Computed values

a-SiO<sub>2</sub> with a surface OH coverage of 4.1 per nm², bis(cyclopentadienyl)dimethylhafnium adsorbed on a full inhibitor layer of bis(dimethylamino)dimethylsilane (bound by SiMe2(NMe2)2 + H* → SiC4H12N* + C2H7N; 2.1 per nm²), less one molecule per cell,, 1.45 nm² cell by transition-state theory on rev-vdW-DF2//r2SCAN+rVV10 (remark: not checked against measurements; one patch of a glass that a learned potential made; the reference layer relaxed to a lower form; the slab has a lower form; with estimated vibrations) → Arrhenius activation energy of molecular desorption (250 °C) 0.62 eV, log10 of the rate constant of molecular desorption in s⁻¹ (150 °C) 10.4, log10 of the rate constant of molecular desorption in s⁻¹ (250 °C) 11.9, log10 of the rate constant of molecular desorption in s⁻¹ (350 °C) 12.8